DFT results

CHCO adsorbate on the Al/Ru-terminated RuAl(110) facet; optB88-vdW//rev-vdW-DF2 (remark: the same calculation in rev-vdW-DF2 missed its lab check); E_form (ref. CH4(g), H2O(g), H2(g)) 2.35 eV
a Si vacancy near the interface of SiO2 on relaxed Si0.75Ge0.25(001), 1.2 Å into the Si0.75Ge0.25 from interface 1, at a site bonded to 1 Ge + 1 O + 2 Si, Fermi level at the VBM of Si0.75Ge0.25, against Si; r2SCAN meta-GGA (remark: one site in one model; includes a wider rearrangement of the stack; the carrier is trapped on other atoms nearby; its rebonding leaves an atom further out short of a bond; not checked against measurements); formation energy, charge state +1 2.84 eV
CH3C(CH2)CH2 on the (001) face of Al/Cu-terminated η2-CuAl in the b < c < a setting; optB88-vdW//rev-vdW-DF2 (remark: the same calculation in rev-vdW-DF2 missed its lab check); formation energy relative to CH4(g) and H2(g) 2.22 eV
N on O's site near the interface of amorphous Al2O3 on amorphous InGa3Zn2O8, 5.2 Å into the amorphous Al2O3 from interface 1, at a site bonded to 4 Al, Fermi level at the VBM of amorphous InGa3Zn2O8, against N2 molecules and O2 molecules; HSE06 hybrid DFT (remark: one site in one model; includes a wider rearrangement of the stack; not converged with the cell's size; not checked against measurements); formation energy, charge state +5 -3.29 eV; formation energy, charge state +4 -1.15 eV
O interstitial near the Si(110) interface with SiO2, 0.9 Å into the amorphous SiO2 from interface 2, bonded to 2 Si at charge 0, Fermi level at the VBM of Si, against O2 molecules; HSE06 hybrid DFT (remark: one site in one model; the defect moves or rebonds away from this site; not checked against measurements); formation energy, charge state 0 -3.63 eV
CH2CHCC on the Si/Ti-terminated C54 TiSi2(131) surface (a < b < c setting); RPBE//rev-vdW-DF2 (remark: the same calculation in rev-vdW-DF2 missed its lab check); formation energy relative to CH4(g) and H2(g) 5.28 eV
Al(CH3CH(CH2)CH3)Cp adsorbed on Al/Cu-terminated θ-CuAl2(101); rev-vdW-DF2 (remark: this method missed its lab check); formation energy relative to Al(s), CH4(g) and H2(g) 7.31 eV
interstitial O near the interface of HfO2 on Si(001), 0.6 Å into the Si from interface 1, the upper (001) face of Si against HfO2, bonded to 2 Si at charge 0, bonded to 1 Hf + 1 Si at charge -2, Fermi level at the VBM of Si, against O2 molecules; HSE06 hybrid DFT (remark: one site in one model; its depth differs with its charge; not checked against measurements); formation energy, charge state -2 0.08 eV
SiCl3 adsorbed on Rh(100); optB88-vdW//rev-vdW-DF2 (remark: the same calculation in rev-vdW-DF2 missed its lab check; some starts fell apart, so it may be short-lived); E_form (ref. HCl(g), SiH4(g), H2(g)) -4.45 eV
Co(CO) on the Al/Co-terminated (110) surface of CoAl at an initial Al(CH3) coverage of 6.6 nm⁻², in-plane cell area 0.91 nm²; optB88-vdW//rev-vdW-DF2 (remark: the same calculation in rev-vdW-DF2 missed its lab check on clean surfaces); formation energy taking Co(s), CH4(g), H2O(g) and H2(g) as the reference states 0.59 eV; change in adsorbate binding energy from the clean surface (positive = weakened, negative = strengthened) -1.26 eV
a Ga vacancy near the interface of pseudomorphic Al0.25Ga0.75N on GaN(0001), 6.2 Å into the GaN from interface 1, the Ga face, (0001), of GaN against Al0.25Ga0.75N, at a site bonded to 4 N, Fermi level at the VBM of GaN, against α-Ga; HSE06 hybrid DFT (remark: one site in one model; the defect moves or rebonds away from this site; a hybrid's energy for a metal is a doubtful reference; not checked against measurements); formation energy, charge state +4 5.20 eV; formation energy, charge state +3 5.29 eV; formation energy, charge state +2 6.18 eV
Cl interstitial near the SiO2/Si3N4 interface, amorphous SiO2 layer, 2.5 Å away from interface 2, bonded to 1 nitrogen when the charge is +1 and to 1 silicon when it is -1, Fermi level at the top of the valence band of amorphous Si3N4, with respect to Cl2 molecules; r2SCAN meta-GGA (remark: one site in one model; not checked against measurements); formation energy, charge state 0 1.84 eV; formation energy, charge state -1 2.46 eV
Pt(CH3)3Cp adsorbed on Si-terminated PtSi(011) (axes b < a < c) precovered with 3.8 CH3 per nm², in-plane cell area 1.58 nm²; rev-vdW-DF2 (remark: this method missed its lab check on clean surfaces); formation energy (against Pt(CH3)3Cp(g)) -1.57 eV
SiH2C(CH3)(NCH3)2 adsorbed on Ni/Si-terminated NiSi(010) (axes b < a < c); optB88-vdW//rev-vdW-DF2 (remark: the same calculation in rev-vdW-DF2 missed its lab check); formation energy referenced to gas-phase CH4, NH3, SiH4 and H2 1.93 eV
OC(O)CFO adsorbed on Ir(100); RPBE//rev-vdW-DF2 (remark: the same calculation in rev-vdW-DF2 missed its lab check); formation energy referenced to gas-phase H2O, CH4, HF and H2 4.92 eV
Al(iPr-amd) adsorbed on Al-terminated Ni2Al3(10-11), iPr-amd: N,N'-diisopropylacetamidinate; RPBE//rev-vdW-DF2 (remark: the same calculation in rev-vdW-DF2 missed its lab check); formation energy taking Al(s), CH4(g), NH3(g) and H2(g) as the reference states 8.25 eV
atomic Ir adsorbed on Al/Ir-terminated IrAl(110) precovered with 15.6 Al per nm², in-plane cell area 1.02 nm²; r2SCAN+rVV10//rev-vdW-DF2 (remark: the same calculation in rev-vdW-DF2 missed its lab check on clean surfaces); formation energy relative to Ir(s) -0.01 eV; change in adsorbate binding energy from the clean surface (positive = weakened, negative = strengthened) -1.83 eV
Ti(cyclo[CCHCHCHCH]) adsorbed on Si/Ti-terminated Ti5Si3(0001); optB88-vdW//rev-vdW-DF2 (remark: the same calculation in rev-vdW-DF2 missed its lab check; the program warned about an electronic state); formation energy relative to Ti(s), CH4(g) and H2(g) 3.93 eV
Hf(CH3)Cp2 adsorbed on Si-terminated HfSi(210) (axes b < c < a); r2SCAN+rVV10//rev-vdW-DF2 (remark: the same calculation in rev-vdW-DF2 missed its lab check); formation energy relative to Hf(s), CH4(g) and H2(g) 10.03 eV
CH3N(CH3)CH2CHNCH2* on Al-terminated NiAl(100); RPBE//rev-vdW-DF2 (remark: the same calculation in rev-vdW-DF2 missed its lab check); E_form (ref. CH4(g), NH3(g), H2(g)) 5.62 eV
F_O in amorphous In-Ga-Zn-O (In:Ga:Zn = 1:3:6), oxygen position formerly bound to zinc at 1.92 and 1.97 Å, gallium at 2.03 Å and indium at 2.23 Å, Fermi level at the bottom of the conduction band, relative to half a molecule each of F2 and O2; DD-PBE0 (remark: a learned potential made the glass; not checked against measurements; one site in one model; a lower form of another sort isn't counted); formation energy of the defect in the +1 charge state -0.08 eV
W at the Hf site near the interface of a-HfO2 on ML WSe2, 1.8 Å into the amorphous HfO2 from interface 1, at a site bonded to 5 O, Fermi level at the VBM of monolayer WSe2, against bcc W and hcp Hf; r2SCAN+rVV10 (remark: one site in one model; includes a wider rearrangement of the stack; not checked against measurements); formation energy, charge state +2 4.23 eV; formation energy, charge state +1 4.61 eV
substitutional N at the O site in amorphous InGaZnO4, at an O site originally bonded to Ga at 1.92 Å, Zn at 2.00 Å, Ga at 2.11 Å, In at 2.25 Å, Fermi level at the conduction band minimum, against ½N2 and ½O2; DD-PBE0 (remark: a learned potential made the glass; not checked against measurements, and a related check on crystals missed; one site in one model; includes a lasting rearrangement of the glass); formation energy of the defect in the -1 charge state 3.15 eV
COOH adsorbed on Mo(321) precovered with 2.4 (Cp) per nm², 1.67 nm² cell; rev-vdW-DF2 (remark: this method missed its lab check on clean surfaces; the layer has a lower arrangement that the search missed); E_form (ref. H2O(g), CH4(g), H2(g)) 0.70 eV
Al vacancy in the interfacial region of pseudomorphic Al0.5Ga0.5N on GaN(0001), 1.6 Å into the Al0.5Ga0.5N from interface 1, the Ga face, (0001), of GaN against Al0.5Ga0.5N, at a site bonded to 4 N, Fermi level at the VBM of GaN, against fcc Al; HISS (remark: one site in one model; the defect moves or rebonds away from this site; includes a wider rearrangement of the stack; a hybrid's energy for a metal is a doubtful reference; not checked against measurements); formation energy, charge state +2 7.95 eV
AlH(CH3) on the Al/Rh-terminated (110) surface of RhAl at an initial CH2CHCH2 coverage of 3.0 nm⁻², in-plane cell area 1.01 nm²; RPBE//rev-vdW-DF2 (remark: the same calculation in rev-vdW-DF2 missed its lab check on clean surfaces); formation energy relative to Al(s) and CH4(g) -0.53 eV
Pt(PF3)2 adsorbed on Pt(111); optB88-vdW//rev-vdW-DF2 (remark: the same calculation in rev-vdW-DF2 missed its lab check; some starts fell apart, so it may be short-lived); formation energy taking Pt(s), HF(g), PH3(g) and H2(g) as the reference states -5.63 eV
missing Ge atom close to the HfO2/Ge(001) heterointerface, 7.5 Å from interface 1 into the Ge, upper (001) Ge face in contact with HfO2, 4×Ge bonds at the site, E_F at Ge valence-band top, chemical potential from Ge; HISS (remark: one site in one model; not converged with the cell's size; an unsure charge correction; not checked against measurements); formation energy, charge state -4 6.68 eV
O vacancy in amorphous In–W–Zn–O with a cation ratio In:W:Zn of 3:1:2, average of 5 sites, O surrounded by 2 In + 2 Zn, Fermi level set to the CBM, referenced to ½O2; HSE06 hybrid DFT (remark: a learned potential made the glass; not checked against measurements; single trapped electrons weren't searched, and may be lower in hybrids); formation energy of the defect in the +2 charge state 3.80 eV
interstitial O near the interface of amorphous HfO2 on amorphous InGaZnO4, 0.7 Å into the amorphous InGaZnO4 from interface 2, bonded to 1 Hf + 1 In + 1 O at charge +1, bonded to 2 Hf + 1 In at charge -2, Fermi level at the VBM of amorphous InGaZnO4, against O2 molecules; HISS (remark: one site in one model; not checked against measurements); formation energy, charge state +1 -1.92 eV; formation energy, charge state 0 0.11 eV; formation energy, charge state -1 3.72 eV
interstitial O near the interface of orthorhombic Hf0.5Zr0.5O2(100) on amorphous SiO2, 3.0 Å into the orthorhombic Hf0.5Zr0.5O2 from interface 2, bonded to 1 Hf + 2 Zr at charge +1, bonded to 1 Hf + 2 Zr at charge -2, Fermi level at the VBM of orthorhombic Hf0.5Zr0.5O2, against O2 molecules; r2SCAN meta-GGA (remark: one site in one model; includes a wider rearrangement of the stack; the defect moves or rebonds away from this site; its depth differs with its charge; not checked against measurements); formation energy, charge state +1 0.38 eV
near-interface V_P at the Al2O3/InP(001) interface, In-terminated, 7.9 Å into the InP from interface 2, the lower cation-terminated (001) face of InP against Al2O3, at a site bonded to 4 In, Fermi level at the VBM of InP, against black P; r2SCAN meta-GGA (remark: one site in one model; not checked against measurements); formation energy, charge state +3 2.09 eV; formation energy, charge state +2 2.26 eV; formation energy, charge state +1 2.16 eV; formation energy, charge state 0 2.98 eV; formation energy, charge state -1 3.62 eV